Simulation summary

compound & symmetry & theory & result \\
\hline
Cd4TeSe2S & P-42m & PW91 & Voigt–Reuss–Hill shear modulus 14.01 GPa; Hill-averaged Young's modulus 38.11 GPa; elastic stiffness coefficient c$_{11}$ 56.99 GPa; elastic stiffness coefficient c$_{12}$ 40.17 GPa; elastic stiffness coefficient c$_{13}$ 39.63 GPa \\
Mo$_{2}$Ta$_{2}$CN$_{3}$ & P3m1, trigonal & MACE-MPA-0 (machine-learned potential) & Voigt–Reuss–Hill shear modulus 132.3 GPa; Hill-averaged Young's modulus 353.0 GPa; elastic stiffness coefficient c$_{11}$ 550.8 GPa; elastic stiffness coefficient c$_{12}$ 248.8 GPa; elastic stiffness coefficient c$_{13}$ 236.8 GPa; elastic stiffness coefficient c$_{33}$ 657.8 GPa \\